Calculations on Ti5Co4Ag (space group P4/mmm) with PBEsol yield an average DOS within approximately ±0.2 eV of the Fermi level of 1.123 states/eV per atom, a spin polarisation of the electronic states near the Fermi level of 15.32 % and a largest local magnetic moment (spin contribution) of 0.655 μB.

Calculations on LaPt (space group P63/mmc) with LDA yield an average DOS within approximately ±0.2 eV of the Fermi level of 0.547 states/eV per atom and an average Fermi velocity of 5.638 10⁵ m/s.

Calculations on TaTiNb5Pd (space group Immm) (+2.4% uniaxial strain along [100], other dimensions held) with PBEsol yield an average DOS within approximately ±0.2 eV of the Fermi level of 1.317 states/eV per atom, a strain energy of 6.817 meV atom⁻¹ and a uniaxial normal stress (compression negative) of 5.633 GPa.

Calculations on AlB2-type ZrB2 (space group P6/mmm) (-2% uniaxial strain along [0001]) with r2SCAN yield an average DOS within approximately ±0.2 eV of the Fermi level of 0.109 states/eV per atom, a strain energy of 5.341 meV atom⁻¹ and a uniaxial normal stress (compression negative) of -8.242 GPa.

With PBEsol, we obtain for Sr4Sn3Si (space group Pmm2) an average DOS within approximately ±0.2 eV of the Fermi level of 0.448 states/eV per atom.

Calculations on InAl2N2Sb (space group P3m1) with rev-vdW-DF2 yield an average DOS within approximately ±0.2 eV of the Fermi level of 0.251 states/eV per atom.

Calculations on Zr6PdSe2 (space group P-62m) (under an applied pressure of 15 GPa) with HSE06 yield an average DOS within approximately ±0.2 eV of the Fermi level of 0.356 states/eV per atom.

With PBEsol, we obtain for Ba3Ge2Si2 (space group Immm) (under an applied pressure of 3 GPa) an average DOS within approximately ±0.2 eV of the Fermi level of 0.564 states/eV per atom.

With OFR2, we obtain for CoCuAl (space group I4mm) (uniaxial strain ε = +1.5% along [100]) an average DOS within approximately ±0.2 eV of the Fermi level of 0.459 states/eV per atom and an average Fermi velocity of 4.065 10⁵ m/s.

With LDA, we obtain for InCuBi2O2S2 (space group P-4m2) (in the LiCuBi2O2S2 lattice) an average DOS within approximately ±0.2 eV of the Fermi level of 0.327 states/eV per atom.

Calculations on Lu4Sb3Se (space group Pmm2) with AM05 yield an average DOS within approximately ±0.2 eV of the Fermi level of 0.324 states/eV per atom.

With r2SCAN, we obtain for CoNiC2 (space group Pm) an average DOS within approximately ±0.2 eV of the Fermi level of 0.734 states/eV per atom and an average Fermi velocity of 2.513 10⁵ m/s.

Calculations on Zr2Nb2Ge3 (space group C2/m) (biaxial ε∥ = +2.25%, (001) plane) with r2SCAN+SOC yield an average DOS within approximately ±0.2 eV of the Fermi level of 0.416 states/eV per atom.

With r2SCAN+rVV10, we obtain for Ti2Sb2TeSe (space group Imm2) an average DOS within approximately ±0.2 eV of the Fermi level of 0.200 states/eV per atom.

With HSE06, we obtain for BaMg2Cd3 (space group P4/mmm) (in the BaMg2Au3 lattice) an average DOS within approximately ±0.2 eV of the Fermi level of 0.446 states/eV per atom.

Calculations on Zr5Ga2C3 (space group R-3m) with TM yield an average DOS within approximately ±0.2 eV of the Fermi level of 0.300 states/eV per atom.

With r2SCAN, we obtain for WGaF6 (space group F-43m) an average DOS within approximately ±0.2 eV of the Fermi level of 1.827 states/eV per atom.

Calculations on ScCu4Cd (space group F-43m) with PBEsol yield an average DOS within approximately ±0.2 eV of the Fermi level of 0.512 states/eV per atom, a polycrystalline shear modulus in the Voigt-Reuss-Hill approximation of 62.58 GPa, a Hill Young's modulus EH of 161.7 GPa, a C11 of 196.6 GPa, a C12 of 95.98 GPa and a C44 of 72.41 GPa.

With r2SCAN, we obtain for Cd2Zn3Ga3 (space group R32) an average DOS within approximately ±0.2 eV of the Fermi level of 0.326 states/eV per atom.

With PBEsol, we obtain for PtCdIn (space group P4/nmm) an average DOS within approximately ±0.2 eV of the Fermi level of 0.433 states/eV per atom.

Calculations on Nb8Re (space group I4/mmm) (under an applied pressure of 4 GPa) with LDA yield an average DOS within approximately ±0.2 eV of the Fermi level of 1.098 states/eV per atom.

With MS2, we obtain for Co4Ga3Sn (space group P4/mmm) (uniaxial strain ε = -1.5% along [100]) an average DOS within approximately ±0.2 eV of the Fermi level of 0.428 states/eV per atom.

With PBEsol, we obtain for Ga7Bi2 (space group P-31m) an average DOS within approximately ±0.2 eV of the Fermi level of 0.438 states/eV per atom.

With r2SCAN+rVV10, we obtain for Au4AgGa (space group Cmmm) an average DOS within approximately ±0.2 eV of the Fermi level of 0.260 states/eV per atom.

With HLE17, we obtain for TiNbNi2Zn2 (space group P-3m1) (+1.5% biaxial strain in the (0001) plane, other dimensions held) an average DOS within approximately ±0.2 eV of the Fermi level of 0.681 states/eV per atom.

Calculations on Ti3MoAl2 (space group P-3m1) (uniaxial strain ε = +0.75% along [0001]) with PBEsol (remark: doubtful: the average over energy may be far from the value at the Fermi level itself, and can even change the other way) yield an average DOS within approximately ±0.2 eV of the Fermi level of 0.455 states/eV per atom.

With PBEsol, we obtain for Nb3Ni4 (space group I4/mmm) (biaxial ε∥ = +0.75%, (110) plane) an average DOS within approximately ±0.2 eV of the Fermi level of 0.706 states/eV per atom, a strain energy of 1.557 meV atom⁻¹ and a mean in-plane stress (negative in compression) of 2.781 GPa.

Calculations on Ge2Ga2S5 (space group P-3m1) (biaxial ε∥ = -3.6%, (0001) plane) with TASK yield an average DOS within approximately ±0.2 eV of the Fermi level of 0.120 states/eV per atom.

With PBEsol, we obtain for YMnFeGe2 (space group I-4m2) (+1.5% biaxial strain in the (001) plane, other dimensions held) an average DOS within approximately ±0.2 eV of the Fermi level of 0.471 states/eV per atom, a spin polarisation of the electronic states near the Fermi level of -10.75 %, a largest local magnetic moment (spin contribution) of 2.422 μB, a magnetocrystalline anisotropy energy (positive for an easy axis) of 0.088 meV atom⁻¹, a volumetric magnetocrystalline anisotropy Kmc (positive for easy axis, negative for easy plane) of 0.864 MJ/m³ and a μ_orb of the most magnetic element of 0.024 μB.

With PBEsol, we obtain for B2 MgLa (space group Pm-3m) an average DOS within approximately ±0.2 eV of the Fermi level of 0.979 states/eV per atom, an average Fermi velocity of 3.744 10⁵ m/s, a polycrystalline shear modulus in the Voigt-Reuss-Hill approximation of 20.94 GPa, a Hill Young's modulus EH of 52.81 GPa, a C11 of 47.77 GPa and a C12 of 31.39 GPa.

With HSE06, we obtain for BaSr2Ca3 (space group P4/mmm) (-1% biaxial strain in the (100) plane) an average DOS within approximately ±0.2 eV of the Fermi level of 1.132 states/eV per atom, a strain energy of -0.125 meV atom⁻¹ and a mean in-plane stress (negative in compression) of 0.001 GPa.

With PBEsol, we obtain for L12 Pt3Ag (uniaxial strain ε = +2.25% along [111]) an average DOS within approximately ±0.2 eV of the Fermi level of 0.924 states/eV per atom, an average Fermi velocity of 4.148 10⁵ m/s, a strain energy of 5.651 meV atom⁻¹ and a uniaxial normal stress (compression negative) of 5.291 GPa.